Simulation summary

With HSE06, we obtain for calcium sulphide (space group P6_3/mmc, hexagonal) (+1% uniaxial strain along [11-20], other dimensions held) a calculated smallest direct gap of 3.962 eV. Experimentally, unstrained CaS (phase not stated) has a smallest direct gap of 5.34 eV (2 K, at X). With HSE06, we obtain for WIr2In (space group P4/mmm, tetragonal) a bulk modulus of 257 GPa. Calculations on Hg2MoWO8 (space group C2, monoclinic) with optB86b-vdW+U yield a calculated band gap of 2.3 eV. Calculations on Ti4N2PAs (space group P-6m2, hexagonal) with MACE-MPA-0 (machine-learned potential) yield an elastic constant C44 of 166.9 GPa, a Poisson's ratio (Hill average) of 0.272, a longitudinal speed of sound in a polycrystal of 8.215 km/s, a transverse speed of sound in a polycrystal of 4.601 km/s and an elastic Debye temperature of 656.6 K.